Computed values

Calculations on a Si atom (bonded to 4 Cl, and to 2 N of the surface) of intact adsorbed SiCl4 on β-Si3N4 (10-10) with surface densities of 4.5 nm⁻² for NH2 and 4.5 nm⁻² for NH (θ = 0.76 nm⁻²) with r2SCAN+rVV10 yield a d_min(Si–Cl) of 2.14 Å, a longest Si-Cl bond distance of 2.27 Å, a shortest Si–N_surf bond distance of 1.93 Å, a d_max(Si–N) to the surface of 1.95 Å and a z coordinate relative to the highest non-hydrogen atom of the slab without adsorbate of 1.3 Å.

Calculations on gaseous BMe2(StBu) (name: (tert-butanethiolato)dimethylborane) with CCSD(T)//ωB97X-D3(BJ) (remark: not checked against measurements) yield a vertical ionization energy of 9.26 eV and an AIE of 8.67 eV.